[DFT (PBEsol)] CoRuAg16 (C2/m, No. 12) (remark: doubtful): D_calc = 10.75 g/cm3, average distance from each atom to its closest neighbor = 2.792 Å, unit-cell parameter a = 9.400 Å, lattice parameter b = 8.495 Å, c-axis length = 8.080 Å, lattice angle β of the conventional cell = 115.5 °
[r2SCAN meta-GGA] In2SnSe (Pmn21): D_calc = 5.344 g/cm3, average distance from each atom to its closest neighbor = 2.765 Å
[r2SCAN meta-GGA] Sn3ZnS4 (R-3m, No. 166): D_calc = 5.107 g/cm3, average distance from each atom to its closest neighbor = 2.788 Å, unit-cell parameter a = 3.974 Å, c-axis length = 39.21 Å, mean bond length between the S site and its 6 nearest neighbours = 2.821 Å
[DFT (PBEsol)] inverse Heusler Ti2FeGa (F-43m, No. 216): D_calc = 6.811 g/cm3, average distance from each atom to its closest neighbor = 2.597 Å, unit-cell parameter a = 5.998 Å, mean bond length between the Ti site and its 8 nearest neighbours = 2.597 Å
[DFT (PBEsol)] Fe4Pd4Co5 (I4/m, No. 87): D_calc = 9.911 g/cm3, average distance from each atom to its closest neighbor = 2.455 Å, unit-cell parameter a = 9.341 Å, c-axis length = 3.625 Å, mean bond length between the Co site and its 12 nearest neighbours = 2.532 Å
[r2SCAN meta-GGA] BiScO3 (R3m): D_calc = 6.812 g/cm3, average distance from each atom to its closest neighbor = 2.139 Å, unit-cell parameter a = 3.612 Å, c-axis length = 19.54 Å, mean bond length between the Bi site and its 6 nearest neighbours = 2.391 Å
[r²SCAN+rVV10] LiNiI4 (P2/m): D_calc = 5.343 g/cm3, average distance from each atom to its closest neighbor = 2.715 Å, unit-cell parameter a = 6.669 Å, lattice parameter b = 3.944 Å, c-axis length = 7.049 Å, lattice angle β of the conventional cell = 106.1 °
[DFT (PBEsol)] MoFe2Ni5 (I4/mmm, No. 139) (remark: doubtful): D_calc = 9.339 g/cm3, average distance from each atom to its closest neighbor = 2.486 Å, unit-cell parameter a = 4.972 Å, c-axis length = 7.210 Å, mean bond length between the Mo site and its 12 nearest neighbours = 2.507 Å
[HSE06+D3] CdIn2S4 (R-3m): D_calc = 5.102 g/cm3, average distance from each atom to its closest neighbor = 2.589 Å, unit-cell parameter a = 3.804 Å, c-axis length = 36.64 Å, mean bond length between the In site and its 6 nearest neighbours = 2.662 Å; vs lab value: CdIn2S4 (spinel, Fd-3m): density 4.934 g/cm³ (X-ray density)
[DFT (PBEsol)] CeCu2Al3 (P6/mmm, No. 191): D_calc = 5.779 g/cm3, average distance from each atom to its closest neighbor = 2.635 Å, unit-cell parameter a = 5.341 Å, c-axis length = 4.050 Å, mean bond length between the Cu site and its 6 nearest neighbours = 2.545 Å
[HSE06 hybrid DFT] SrMg2O3 (Immm, No. 71): D_calc = 4.177 g/cm3, average distance from each atom to its closest neighbor = 2.121 Å, unit-cell parameter a = 3.358 Å, lattice parameter b = 4.137 Å, c-axis length = 10.54 Å, mean bond length between the Sr site and its 8 nearest neighbours = 2.687 Å
[r2SCAN meta-GGA] HfZrNiCo (F-43m, No. 216) (remark: doubtful: a missing or small moment may come from starting with too little spin, or none): D_calc = 10.18 g/cm3, average distance from each atom to its closest neighbor = 2.737 Å, unit-cell parameter a = 6.322 Å, mean bond length between the Ni site and its 8 nearest neighbours = 2.737 Å
[HSE06 hybrid DFT] Mg2Pb3GeSn2S8 (C2/m): D_calc = 5.556 g/cm3, average distance from each atom to its closest neighbor = 2.783 Å, unit-cell parameter a = 13.91 Å, lattice parameter b = 8.037 Å, c-axis length = 8.081 Å, lattice angle β of the conventional cell = 125.1 °
[r2SCAN meta-GGA] TiAlN2 (Cm): D_calc = 4.058 g/cm3, average distance from each atom to its closest neighbor = 1.930 Å, unit-cell parameter a = 8.373 Å, lattice parameter b = 6.808 Å, c-axis length = 7.212 Å, lattice angle β of the conventional cell = 125.0 °
[r2SCAN meta-GGA] Al4Ta3NbO16 (C2, No. 5): D_calc = 6.843 g/cm3, average distance from each atom to its closest neighbor = 1.885 Å, unit-cell parameter a = 9.179 Å, lattice parameter b = 10.93 Å, c-axis length = 6.656 Å, lattice angle β of the conventional cell = 133.4 °
[rev-vdW-DF2] MoCl4 (Cmmm): D_calc = 3.442 g/cm3, average distance from each atom to its closest neighbor = 2.348 Å, unit-cell parameter a = 8.016 Å, lattice parameter b = 8.757 Å, c-axis length = 3.268 Å, mean bond length between the Mo site and its 6 nearest neighbours = 2.386 Å; vs lab value: MoCl4 (phase not stated): density 3.192 g/cm³
[r2SCAN meta-GGA] BiSe2 (Ibam, No. 72): D_calc = 7.189 g/cm3, average distance from each atom to its closest neighbor = 2.976 Å, unit-cell parameter a = 5.910 Å, lattice parameter b = 7.572 Å, c-axis length = 15.15 Å, mean radius of the first coordination shell around the selenium site = 2.967 Å
[r2SCAN meta-GGA] AuAgPdSn (Ama2): D_calc = 12.33 g/cm3, average distance from each atom to its closest neighbor = 2.847 Å, unit-cell parameter a = 4.743 Å, lattice parameter b = 10.26 Å, c-axis length = 5.866 Å, mean bond length between the Ag site and its 12 nearest neighbours = 2.935 Å
[DFT (PBEsol)] CrCu5 (P4/mmm) (remark: not the ground state; doubtful): D_calc = 9.059 g/cm3, average distance from each atom to its closest neighbor = 2.460 Å, unit-cell parameter a = 2.460 Å, c-axis length = 11.20 Å, mean bond length between the Cu site and its 12 nearest neighbours = 2.517 Å
[DFT (PBEsol)] Cu2GeTe3 (Cm, No. 8): D_calc = 6.116 g/cm3, average distance from each atom to its closest neighbor = 2.540 Å, unit-cell parameter a = 7.308 Å, lattice parameter b = 12.63 Å, c-axis length = 7.263 Å, lattice angle β of the conventional cell = 109.4 °; vs lab value: Cu2GeTe3 (phase not stated): density 5.92 g/cm³
[r2SCAN meta-GGA] SnZn5SeTe5 (Cm, No. 8): D_calc = 5.541 g/cm3, average distance from each atom to its closest neighbor = 2.638 Å, unit-cell parameter a = 24.23 Å, lattice parameter b = 4.186 Å, c-axis length = 6.872 Å, lattice angle β of the conventional cell = 90.54 °
[r2SCAN meta-GGA] OsGe (P213, No. 198): D_calc = 14.78 g/cm3, average distance from each atom to its closest neighbor = 2.438 Å, unit-cell parameter a = 4.907 Å, mean bond length between the Os site and its 13 nearest neighbours = 2.811 Å
[r2SCAN meta-GGA] NbRh (Pmma): D_calc = 10.39 g/cm3, average distance from each atom to its closest neighbor = 2.755 Å, unit-cell parameter a = 13.68 Å, lattice parameter b = 2.843 Å, c-axis length = 4.826 Å, mean bond length between the Nb site and its 12 nearest neighbours = 2.811 Å
[r2SCAN meta-GGA] AuLi2 (Immm): D_calc = 7.801 g/cm3